According to DFT-LDA, a 2D form of TaPtS$_{2}$Se$_{2}$ (#8) (thickness 1 layer) (remark: doubtful) has a work function Φ of 4.96 eV.

According to r²SCAN, In substituting for Sn in NiSnF6 (R-3) (1 in 4) has a net spin magnetization integrated over the cell of 9 μ_B and a largest atomic spin magnetic moment of 1.941 μ_B.